Simulation summary

crystal & space group & system & theory & remark & surface energy γ [J m-2] & experiment \\
\hline
Ta$_{3}$Ge$_{2}$Si$_{4}$ & #5 & (001)-oriented surface, 13.3 Å film & PET-OMat-S (machine-learned potential) & - & 1.61 & - \\
SnSi$_{2}$CGe$_{2}$ & #44 & (100)-oriented surface, 5.6 Å film & PBEsol & doubtful: it includes the strain energy of another functional's geometry & 1.23 & - \\
Cr & #229 & (111)-oriented surface, 11.4 Å film & r2SCAN+rVV10 & doubtful: it includes the strain energy of another functional's geometry & 4.13 & Cr (Im-3m): mean surface energy = 2.3 J/m² (at the melting point) \\
ScAlN$_{2}$ & #160 & (11$\bar{2}$0)-oriented surface, 11.5 Å film & BLYP & doubtful: it includes the strain energy of another functional's geometry & 1.16 & - \\